Ag4 P10 Sn1 (space group R3m); DFT (r2SCAN); calculated band-gap energy: 0.00 eV
Fe3Co4 (space group I4/mmm); DFT (r2SCAN); magnetization M: 2.29 μ_B/atom